When rhombohedral ordered Cd0.4Zn0.6S0.6Se0.4 [R3m] is calculated with PBEsol, the heat of formation is -0.66 eV/atom.